Calculated properties

1. rhombohedral indium zinc sulfide, two-dimensional structure, 1 layer thick: LDA cleavage energy 0.60 J/m2
2. barium hafnium sulfide (space group Pnma): PBEsol volume 23.8 Å³/atom
3. beta-tin(IV) nitride (space group P63/m), (0001) facet, d_slab = 8.7 Å: PBE calculated band gap 0.00 eV [experiment: bulk Sn3N4 (γ, spinel, Fd-3m): band gap = 1.55 eV]
4. Mg2GeSiO6 (space group R3), neutral Mg vacancy (site 1 of 2), 40-atom cell: LAK net spin moment of the cell 2 μB, largest spin moment on one atom 0.306 μB
5. ordered In0.5Ga0.5N (space group P3m1), neutral In vacancy defect (VIn), supercell of 36 atoms: PBEsol net spin moment of the cell 2.972 μB, largest spin moment on one atom 0.477 μB
6. ordered PbZr0.5Ti0.5O3 (space group P4mm), N substitutional on O (NO) (next to 1 Ti), with 16.7% nitrogen: PBEsol lattice constant a 5.620 Å, lattice constant c 4.267 Å, mean distance from the doped site to its nearest neighbour 1.907 Å, change in volume per atom -0.439 %
7. ordered GaP0.5As0.5 (space group P-4m2), neutral P vacancy defect (VP), supercell of 32 atoms: PBE mean outward shift of the defect site's first shell of neighbours -0.123 Å, largest shift of a host atom 0.761 Å
8. ordered PtS0.25Se1.75 (space group Pm), As substitutional on Se (AsSe) (site 5 of 5), with 7.14% arsenic: r2SCAN+rVV10 lattice constant a 5.066 Å, lattice constant b 7.462 Å, lattice constant c 6.457 Å, mean distance from the doped site to its 3 nearest neighbours 2.507 Å, change in volume per atom -3.104 %
9. rock-salt LiCl (space group Fm-3m), (110) surface, 14.3 Å film: r²SCAN electron affinity 1.10 eV
10. aluminium niobate (space group I-4m2), neutral Nb on the Al site (NbAl), supercell of 30 atoms: r²SCAN calculated widest gap near the Fermi level 2.630 eV, calculated gap between filled and empty levels 0.000 eV
11. cuprous sulfide, (001) slab, thickness ≈ 8 Å, Ag substituted for the outermost Cu: HSE06 calculated band gap 1.58 eV
12. Ga3AlN3P (space group Cm), (010) surface, 6.7 Å film: r2SCAN+rVV10 surface energy 1.11 J/m2
13. Au (space group Fm-3m), (111) surface, 9.3 Å film: LDA work function 5.61 eV [experiment: work function = 5.33 eV (single crystal, (111) face, recommended from several methods)]
14. Ge2As2Te5 (space group P-3m1), neutral Te vacancy (next to 3 As), 36-atom cell: PW91 (remark: doubtful: the moment doesn't fit the electron count, so bands are partly filled on this k-mesh) net spin moment of the cell 1.536 μB, largest spin moment on one atom 0.131 μB
15. cesium zirconium arsenide CsZr2As2 (space group I4/mmm), (100) facet, d_slab = 9.1 Å: PBEsol density of states within about 0.2 eV of the Fermi level 0.651 states/eV per atom
16. silicon carbide (space group I-4m2), B substitutional on C (BC), biaxial ε∥ = +1% on (001), doping level 1/16: LDA (remark: doubtful) net spin moment of the cell 0.003 μB, largest spin moment on one atom 0.001 μB